{"formula": "wolframite-type scandium tantalate", "sg": "P2/c", "case": "(010) surface, 11.3 Å slab", "xc": "r²SCAN", "CBM depth below vacuum [eV]": 2.77}
{"formula": "ZrPbS2F2", "sg": "P4mm", "case": "isolated sheet, 1 layer thick", "xc": "LDA", "remark": "doubtful", "CBM depth below vacuum [eV]": 5.29}
{"formula": "ordered Ge0.75Si0.25", "sg": "P63mc", "case": "(10-10) surface, 10.4 Å layer with hydrogen surface passivation", "xc": "PBE", "CBM depth below vacuum [eV]": 3.67}
{"formula": "molybdenum trioxide-II", "sg": "P21/m", "case": "isolated sheet, N = 2 layers", "xc": "WC", "CBM depth below vacuum [eV]": 6.80, "experimental value": "MoO3 (Pnma): electron affinity = 6.4 eV"}
{"formula": "wurtzite cadmium oxide", "case": "(10-10) surface, 6.3 Å slab", "xc": "PBE+D3(BJ)", "CBM depth below vacuum [eV]": 5.15}
{"formula": "ordered Ga0.5Al0.5N", "sg": "R3m", "case": "(11-20) surface, 9.4 Å slab", "xc": "r2SCAN+rVV10", "CBM depth below vacuum [eV]": 3.49}
{"formula": "monoclinic AlGaO3", "case": "(100) surface, 17.7 Å slab", "xc": "PBE", "CBM depth below vacuum [eV]": 3.83}
{"formula": "alpha-quartz-type beryllium fluoride", "case": "(0001) surface, 8.8 Å slab", "xc": "r²SCAN", "CBM depth below vacuum [eV]": 2.16}
{"formula": "rutile titanium dioxide", "case": "(110) surface, 16.2 Å slab", "xc": "PBE0+D3(BJ)-ATM", "CBM depth below vacuum [eV]": 4.83, "experimental value": "TiO2 (rutile, P42/mnm): electron affinity = 4 eV (single crystal, vacuum-reduced n-type, derived using Au work function 4.9 eV, Au Schottky barrier height)"}
{"formula": "Bi2Sb2Se3Te3", "case": "neutral tellurium-site vacancy (next to 3 Sb) in a sheet, supercell of 20 atoms", "xc": "r²SCAN", "remark": "doubtful", "CBM depth below vacuum [eV]": 4.72}
{"formula": "BiCl3", "case": "sheet", "xc": "HSE06@PBE", "CBM depth below vacuum [eV]": 4.08}
{"formula": "BiSbSe2Te", "sg": "R3m", "case": "isolated sheet, N = 3 layers", "xc": "optB88-vdW", "CBM depth below vacuum [eV]": 4.93}
{"formula": "cubic boron nitride", "case": "(110) surface, 7.6 Å slab", "xc": "r2SCAN+rVV10", "CBM depth below vacuum [eV]": 3.81, "experimental value": "BN (cubic, F-43m): electron affinity = -0.3 eV"}
{"formula": "MoSSe", "sg": "Cm", "case": "isolated sheet, 1 layer thick", "xc": "vdW-DF", "CBM depth below vacuum [eV]": 4.20}
{"formula": "CuGaSSe", "sg": "P3m1", "case": "(11-20) surface, 7.7 Å film", "xc": "r2SCAN+rVV10", "CBM depth below vacuum [eV]": 4.34}
{"formula": "SrBaF2I2", "sg": "P21/m", "case": "(010) surface, 6.8 Å slab", "xc": "PBE", "CBM depth below vacuum [eV]": 1.51}
{"formula": "AlGa2PAs2", "sg": "P3m1", "case": "(11-20) surface, 7.9 Å slab", "xc": "PBE", "CBM depth below vacuum [eV]": 4.12}
{"formula": "zirconium nitride chloride", "sg": "R-3m", "case": "isolated sheet, 1 layer thick", "xc": "rev-vdW-DF2", "CBM depth below vacuum [eV]": 4.94}
{"formula": "TiSSe", "case": "isolated sheet", "xc": "PBEsol", "remark": "doubtful", "CBM depth below vacuum [eV]": 5.81}
{"formula": "Ti2Zr2S5Se3", "case": "isolated sheet", "xc": "HSE06", "CBM depth below vacuum [eV]": 5.37}
{"formula": "GaInSSe", "sg": "P3m1", "case": "isolated sheet, N = 2 layers", "xc": "HSE06@PBE", "remark": "doubtful", "CBM depth below vacuum [eV]": 4.41}
{"formula": "ordered GeS0.5Se0.5", "sg": "Pmc21", "case": "isolated sheet, N = 2 layers", "xc": "r²SCAN", "remark": "doubtful", "CBM depth below vacuum [eV]": 3.36}
{"formula": "AlIn2PSb2", "sg": "Cm", "case": "(010) surface, 6.6 Å slab", "xc": "HSE06", "CBM depth below vacuum [eV]": 4.51}
{"formula": "B3 aluminum phosphide", "case": "(110) surface, 11.7 Å slab", "xc": "r²SCAN", "CBM depth below vacuum [eV]": 4.39}
{"formula": "TiS3", "sg": "P21/m", "case": "sheet, 3 layers", "xc": "rVV10", "CBM depth below vacuum [eV]": 5.22}
{"formula": "MgZnSn6O8", "case": "sheet", "xc": "PBE", "remark": "doubtful", "CBM depth below vacuum [eV]": 2.74}
{"formula": "AlIn2As3", "sg": "I-4m2", "case": "(100) surface, 6.3 Å slab", "xc": "LDA", "CBM depth below vacuum [eV]": 4.88}
{"formula": "germanium selenide", "case": "isolated sheet, -1% in-plane biaxial strain", "xc": "PBE", "remark": "doubtful", "CBM depth below vacuum [eV]": 3.30}
{"formula": "BiSbTe3", "sg": "R3m", "case": "isolated sheet, N = 2 layers", "xc": "PBE+D3", "remark": "doubtful", "CBM depth below vacuum [eV]": 4.31}
{"formula": "wurtzite cadmium sulfide", "case": "(10-10) surface, 14.3 Å slab", "xc": "HSE06", "CBM depth below vacuum [eV]": 4.11, "experimental value": "CdS (P63mc): electron affinity = 4.5 eV (n-type)"}
{"formula": "SnGeS2Se2", "sg": "Cm", "case": "isolated sheet, 1 layer thick", "xc": "PBE+D3(BJ)", "CBM depth below vacuum [eV]": 5.54}
{"formula": "LuLi2Cl5", "sg": "I4/m", "case": "(100) surface, 12.1 Å slab", "xc": "PBE", "CBM depth below vacuum [eV]": 3.82}